Calculated properties

r²SCAN+rVV10 run on amorphous SiO2 with 4.1 OH/nm², band of the O-H stretch of hydrogen-bonded OH bonded to Si (one mode per cell) at the reacting site before the step O-H* + O-HfBr3* → (O)2HfBr2* + HBr (earlier: HfBr4 binds at O-H and loses Br as HBr), 1.5 nm² cell (remark: one small patch, and a learned potential made the glass) finished: ⟨d⟩ of the stretching bonds = 0.975 Å, longitudinal interatomic force constant (Cartesian IFC) of the bond = 43.3 eV/Å², dHB(H···O) = 1.83 Å